r2SCAN gives K2MoO4 (C2/m) a shear modulus of 10.7 GPa, a Young's modulus of 28.9 GPa, a Poisson ratio of 0.35, a density of 3.12 g/cm³, a hydrostatic bulk modulus of 31.9 GPa and a universal anisotropy index of 2.6. In the lab, it shows a density of 3.105 g/cm³ (monoclinic, X-ray powder diffraction).

r2SCAN predicts that Ba2Co2Ge2C (P-1) has a shear modulus of 27.9 GPa, a Young's modulus of 71.5 GPa, a Poisson ratio of 0.28, a density of 6.02 g/cm³, a hydrostatic bulk modulus of 50.5 GPa and a universal anisotropy index of 1.1.

r2SCAN+U predicts that Ba5Cr3O13 (P21) has a shear modulus of 24.3 GPa, a Young's modulus of 63.8 GPa, a Poisson ratio of 0.31, a density of 4.71 g/cm³, a hydrostatic bulk modulus of 56.2 GPa and a universal anisotropy index of 0.05.

r2SCAN predicts that Sr2Ir(OH)8 (P21/c) has a shear modulus of 30.7 GPa, a Young's modulus of 78.8 GPa, a Poisson ratio of 0.28, a density of 4.63 g/cm³, a hydrostatic bulk modulus of 59.9 GPa and a universal anisotropy index of 0.08.